Calculated properties

Zr₂Ni₇(021) (C2/m), spin-restricted by r2SCAN -> work function Φ 4.24 eV
LiTi₂S₄(311) (C2/m) by r2SCAN -> work function Φ 4.66 eV
ReP₃(011) (Pnma) by r2SCAN -> work function Φ 5.13 eV
NiCuAl(11-20) (P-3m1), spin-restricted by r2SCAN -> work function Φ 4.84 eV
Zr₂Si(211) (I4/mcm) by r2SCAN -> work function Φ 4.00 eV
Hf₃Zr₂Al₂Si₂(100) (P2₁/c) by r2SCAN -> work function Φ 4.75 eV
Co₂AlSn(331) (Fm-3m) by r2SCAN -> work function Φ 4.44 eV
Y₃GaN(210) (Pm-3m) by r2SCAN -> work function Φ 3.23 eV
Ta₂B(312) (I4/mcm) by r2SCAN -> work function Φ 4.09 eV
BaCu₄As₂(10-17) (R-3m) by PBEsol -> work function Φ 3.88 eV
Ho₂Co₂Ga(114) (Immm) by r2SCAN -> work function Φ 3.33 eV
AcPdSi(10-12) (P6₃/mmc) by r2SCAN -> work function Φ 3.46 eV